Calculated properties

When intermetallic VIr₃ (Pm3̄m, #221) (+3% [001] uniaxial strain) is calculated with SevenNet-l3i5 (machine-learned potential), the lowest q = 0 optical phonon frequency ν_opt (minus sign if imaginary) is 62.45 cm^-1.
When barium manganese tungsten oxide (BaMnWO₆) (P312, #149) (+2% strain along the [112̄0] axis, no transverse cell relaxation) is calculated with HSE06, the lowest q = 0 optical phonon frequency ν_opt (minus sign if imaginary) is 69.49 cm^-1.
When intermetallic ZrAgZn₂ (P4/mmm, #123) is calculated with PBEsol, the lowest q = 0 optical phonon frequency ν_opt (minus sign if imaginary) is 70.19 cm^-1.
When Li₂CuAsS₄ (I4̄2m, #121) is calculated with MACE-MPA-0 (machine-learned potential), the lowest q = 0 optical phonon frequency ν_opt (minus sign if imaginary) is 94.74 cm^-1.